crystal & space group & system & theory & remark & result \\
\hline
cubic gallium phosphide & - & substitutional Re impurity at the Ga site (ReGa) & HSE06 & - & highest stable charge 1 e; lowest stable charge -1 e \\
the reaction Al(CH3)3* → Al(CH3)2* + CH3* on Al/Ni-terminated NiAl(110) precovered with 2.4 dmap per nm² & - & 1.64 nm² cell, dmap: 1-dimethylamino-2-propoxide & harmonic transition-state theory on rev-vdW-DF2 & this method missed its lab check on clean surfaces' barriers; the layer has a lower arrangement that the search missed; the saddle has no imaginary mode on a rigid slab & log10 of the forward rate constant in s⁻¹ (200 °C) 6.9; log10 of the forward rate constant in s⁻¹ (300 °C) 7.3; log10 of the forward rate constant in s⁻¹ (400 °C) 7.6 \\
Cu_Al substitutional defect at the RuAl(110)/Ti(0001) coincidence-lattice interface & - & one solute atom per 1.26 nm², matched at 10:18 surface cells, rotated by 5.3°, Ti strained by -2.2% and -4.2% & r2SCAN & this method missed its lab check; an idealized interface, with no sites tried inside the Ti; a lower structure may exist; a lower, rearranged form isn't counted; the conductor would break within itself first & Rice-Wang change in the work of separation per solute atom (negative if embrittling) (solute on the Ti fracture surface) 1.67 eV; change in the work of separation per area (solute on the Ti fracture surface) 0.21 J/m² \\
silicon carbodiimide nitride (Si2CN4) & Aea2 & substitutional Pb impurity at the C site (PbC) & G0W0 from r2SCAN + r2SCAN relaxation energies & spin-orbit coupling matters here, and is left out; the host's gap may be too narrow; not converged with the cell's size; not checked against measurements & transition level above valence band (+1/0) 1.36 eV; transition level above valence band (0/-1) 3.13 eV; transition level above valence band (-1/-2) 3.88 eV \\